Crystal & System & Method & Remark & Result \\
\hline
amorphous InGaO_x (In/Ga = 2/1) & O atom (bonded to 2 In and 2 Ga; to 2 In and 1 Ga without the defect; 3.62 Å from the defect) at interstitial H (charge +1; as a hydroxyl; nearest metals Ga at 2.4 Å, In at 2.6 Å, Ga at 2.9 Å, In at 2.9 Å and In at 3.1 Å) & r2SCAN & not checked against measurements; a learned potential made the glass; without the cell's charged background, about 0.2 eV higher per unit of positive charge; with the core hole its sign may differ & initial-state O 1s binding energy relative to the average for oxygen in the defect-free film -0.09 eV; O 1s binding energy shift in the initial-state approximation, relative to the same atom without the defect 0.18 eV \\
saddle point for the gas-phase SiF$_4$ + SiH$_2$I$_2$ → SiF$_3$I + SiH$_2$FI ligand-exchange reaction & reaction path with spin multiplicity 1 & ωB97X-D3(BJ) & - & r_Si–F (breaking bond) 1.98 Å; MBO of the breaking Si–F bond 0.47; r_Si–I (breaking bond) 2.68 Å; MBO of the breaking Si–I bond 0.66; interatomic distance R(Si-I) of the incipient bond 2.48 Å; Mayer bond order of the forming Si-I bond 0.92 \\